Calculated properties

When a surface Ru atom (bonded to 6 Al and 4 Ru, and to C of the adsorbate; level with the adsorbate-free surface's top heavy atom) beside reacted hexafluorobutadiene (split into 3 × F (on Al and Ru) and C4F3 (on Al and Ru)) on bare RuAl(110) (coverage 1.00 per nm²) is calculated with r2SCAN ΔSCF on r2SCAN+rVV10 geometries (remark: its lab check passed, but had no case like this; its calibration, in a metal, may not carry over; other products may be lower), the EB(Ru 3d5/2) (EF = 0, calibrated to one experimental line) is 279.20 eV.
When a surface Ru atom (bonded to H and 9 Ru; level with the adsorbate-free surface's top heavy atom; one of 4 alike) beside the adsorbed product of the step Ru(dmbd)(CO)3 → C9H9O3Ru* + H* (Ru(dmbd)(CO)3 dissociates at a C-H bond of one of the diene's methyls; dmbd = 2,3-dimethylbutadiene) on bare Ru(0001) surface (at a coverage of 0.99/nm²) is calculated with r2SCAN ΔSCF on r2SCAN+rVV10 geometries (remark: its lab check passed, but had no case like this; the product may have lower forms), the EB(Ru 3d5/2) (EF = 0, calibrated to one experimental line) is 279.64 eV, the ruthenium 3d5/2 core-electron binding energy shift (ΔCEBE) from the same level in the substrate is -0.36 eV, the Ru 3d5/2 CLS in the initial-state approximation, relative to the substrate peak is -0.29 eV and the final-state term of ΔEB(Ru 3d5/2) relative to the substrate peak is -0.07 eV.
When a Ru atom (bonded to 7 C, and to Mo of the surface) of intact adsorbed tricarbonyl(2,3-dimethylbutadiene)ruthenium on bare Mo(110) surface (at a coverage of 0.89/nm²) is calculated with RPBE ΔSCF on r2SCAN+rVV10 geometries (remark: its lab check passed, but had no case like this; its calibration, in a metal, may not carry over; at best metastable, as a reacted form is lower; less sure for a transition metal in a compound), the EB(Ru 3d5/2) (EF = 0, calibrated to one experimental line) is 280.65 eV.